First-principles data

[r²SCAN+rVV10 with HSE06 band edges] Pnma YAlO3(100) on Pnma Ca2Si(011): valence band discontinuity ΔEv (positive if higher in YAlO3) = -5.23 eV, conduction band discontinuity ΔEc (positive if higher in YAlO3) = 1.45 eV
[r²SCAN+rVV10 with HSE06 band edges] copper tungsten sulfide (001) on gallium arsenide (100): valence band discontinuity ΔEv (positive if higher in Cu2WS4) = -1.81 eV, conduction band discontinuity ΔEc (positive if higher in Cu2WS4) = -0.814 eV
[r²SCAN+rVV10] lanthanum hafnate (110)/tricalcium tungstate (010) junction: ideal work of separation = 1.04 J m⁻², minimum interfacial distance = 2.01 Å, interface dipole Δ = -0.305 eV
[r²SCAN+rVV10 with HSE06 band edges] cesium hydride (100) on ferroelectric orthorhombic hafnium oxide (100): valence band discontinuity ΔEv (positive if higher in CsH) = 3.39 eV, conduction band discontinuity ΔEc (positive if higher in CsH) = 0.569 eV
[r²SCAN+rVV10] Pnma SrGd2O4(100) on Fd-3m Si(111), fit 2: minimum interfacial distance = 1.69 Å
[r²SCAN+rVV10] Fm-3m Li2Se(110) on I-42m Cu2CdGeTe4(001): ideal work of separation = 0.486 J m⁻², minimum interfacial distance = 2.40 Å, interface dipole Δ = -0.648 eV
[r²SCAN+rVV10 with HSE06 band edges] P-3m1 PtSe2(0001) on I4/mmm BaO2(001) (remark: this method failed a lab check: a barrier's change between two metals on one substrate): φBn = 2.85 eV, φBp = 1.01 eV
[r²SCAN+rVV10] P63/mmc CuS(0001) on P63/mmc BN(0001): minimum interfacial distance = 2.90 Å
[r²SCAN+rVV10 with HSE06 band edges] rhombohedral molybdenum disulfide (0001) on lead fluoride (111): valence band discontinuity ΔEv (positive if higher in MoS2) = 1.68 eV, conduction band discontinuity ΔEc (positive if higher in MoS2) = -2.33 eV
[r²SCAN+rVV10] calcium fluoride (111)/bismuth oxyselenide (101) junction: ideal work of separation = 0.249 J m⁻², minimum interfacial distance = 2.71 Å, interface dipole Δ = -0.120 eV
[r²SCAN+rVV10] indium fluoride (10-14)/magnesium tungstate (110) junction: ideal work of separation = 2.05 J m⁻², minimum interfacial distance = 1.90 Å, interface dipole Δ = 0.340 eV
[r²SCAN+rVV10 with HSE06 band edges] lanthanum nitride (100) on monoclinic bismuth vanadate (010): valence band discontinuity ΔEv (positive if higher in LaN) = 2.47 eV, conduction band discontinuity ΔEc (positive if higher in LaN) = -0.0243 eV
[r²SCAN+rVV10 with HSE06 band edges] 2D heterostructure bismuth telluride/MgAl2Se4: conduction band discontinuity ΔEc (positive if higher in Bi2Te3) = -1.69 eV
[DFT-r2SCAN] titanium/AlGaSb2(001) contact: areal energy density of the interface = -0.0281 J m⁻²
[DFT-r2SCAN] Tl-doped Cu at 600 K: segregation free energy at grain boundaries (ΔF_seg) = -0.718 eV, segregation energy at the most favourable site = -1.13 eV, volume change per dissolved impurity atom = 12.2 Å^3
[DFT-r2SCAN] film of MoNi on a-HfO2 (remark: a learned potential made the glass): electrode work function (WF) after interface cleavage = 4.28 eV, unrelaxed W_sep = 2.45 J m⁻²
[DFT-r2SCAN] spinel Sc2ZnSe4: G-modulus = 30 GPa, modulus of elasticity = 78 GPa
[r²SCAN+rVV10] tantalum(100)/cubic lanthanum aluminate (100) junction, coincidence cell 2 (remark: this method failed a lab check: work of separation): ideal work of separation = 2.18 J m⁻²
[DFT-r2SCAN] orthorhombic AlHf3C in Cmcm, (130) face: γ_surf = 2.06 J m⁻²
[a dielectric-dependent hybrid + spin-orbit coupling] interface of β-Al0.5In0.5GaO3 with β-AlIn0.5Ga0.5O3 on β-Al0.75In0.5Ga0.75O3(010): conduction band discontinuity ΔEc (positive if higher in β-AlIn0.5Ga0.5O3) = 0.160 eV, theoretical bandgap of β-Al0.5In0.5GaO3 = 4.69 eV, theoretical bandgap of β-AlIn0.5Ga0.5O3 = 5.10 eV
[r²SCAN+rVV10] silver aluminum telluride (110)/trigonal praseodymium(III) oxide (01-11) junction: ideal work of separation = 0.994 J m⁻², minimum interfacial distance = 1.75 Å, interface dipole Δ = 1.61 eV
[r²SCAN+rVV10 with HSE06 band edges] R-3m Bi(01-12) on Fm-3m RbI(100) (remark: this method failed a lab check: a barrier's change between two metals on one substrate): φBn = 2.45 eV, φBp = 2.15 eV
[r²SCAN+rVV10 with HSE06 band edges] beryllium sulfide (110) on copper aluminum ditelluride (110): valence band discontinuity ΔEv (positive if higher in BeS) = -1.89 eV, conduction band discontinuity ΔEc (positive if higher in BeS) = 0.0763 eV
[r²SCAN+rVV10] calcium zirconate (010)/t-ZrO2(001) junction: ideal work of separation = 1.79 J m⁻², minimum interfacial distance = 2.05 Å, interface dipole Δ = -1.73 eV